Calculated properties

compound  symmetry  case  theory  calculated smallest direct gap [eV]
La₂WN₄  Fddd  -  DFT-HSE06  2.579
Hg3S2Se  Cmc21  (010) surface, 3.6 Å film  DFT-PBEsol  0.897